Computed values

Task: estimate the r2SCAN0 result for the (11-20) surface of ScAlO3 (R3c) (7.7 Å thick layer).
Answer: theoretical E_g (direct) 6.473 eV

Q: What does DFT-LDA give for In6Al2P6SbAs (Cm)?
A: The hole eff. mass (directional harmonic avg.) is 0.133 m_e.